Formula, Symmetry, Theory, Remark, Energy of mixing from Cr3Pt and W3Pt in the Pm-3n structure [meV/atom]
Cr3W3Pt2, "R32, no. 155", r2SCAN, doubtful: it includes the strain energy of another functional's geometry, -84.06